Calculated properties

Formula & Space group & Method & Calculated band-gap energy [eV] \\
\hline
C$_{28}$H$_{26}$N$_{4}$S$_{4}$ & P$\bar{1}$ & ωB97X & 4.63 \\